Simulation summary

| Crystal | Space group | System | measured | Functional | Remark | Specific surface energy [J/m²] |
|---|---|---|---|---|---|---|
| NbRh5In4 | P4/mmm | (110) surface, 8.6 Å film | - | MACE-MPA-0 (machine-learned potential) | - | 1.23 |
| Sr2N2F(010) surface | C2/c | 6.3-Å-thick slab | - | r2SCAN | - | 0.79 |
| YCo2In | Pmma | (001) surface, 7.1 Å film | - | PBEsol | - | 0.91 |
| face-centered cubic platinum(110) surface | - | 9.7-Å-thick slab | Pt (Fm-3m): mean surface energy 2.28 J/m² (solid at melting point) | HSE06 | doubtful: it includes the strain energy of another functional's geometry | 1.91 |
| NbTi2Ge6(001) surface | C222 | 6.7-Å-thick slab | - | PBEsol | - | 1.79 |
| CeYbSe3(100) surface | Cmcm | 4.0-Å-thick slab | - | BEEF-vdW | doubtful: it includes the strain energy of another functional's geometry | 0.43 |
| BaPt4In6 | I-42m | (001) surface, 10.0 Å film | - | optB88-vdW | doubtful: it includes the strain energy of another functional's geometry | 1.08 |
| orthorhombic perovskite VCaO3(100) surface | - | 10.6-Å-thick slab | - | PET-OMat-S (machine-learned potential) | - | 0.93 |
| Hg2CdSeTe2(100) surface | Cmc21 | 6.7-Å-thick slab | - | LDA | doubtful: it includes the strain energy of another functional's geometry | 0.31 |
| FePtNi2 | I4/mmm | (100) surface, 3.6 Å film | - | r2SCAN | doubtful: it includes the strain energy of another functional's geometry | 2.33 |
| SnVO2(11-20) surface | R-3m | 9.1-Å-thick slab | - | HSE06 | doubtful: it includes the strain energy of another functional's geometry | 1.02 |
| Sc2InAlN4 | P4mm | (110) surface, 8.9 Å film | - | r2SCAN | - | 0.98 |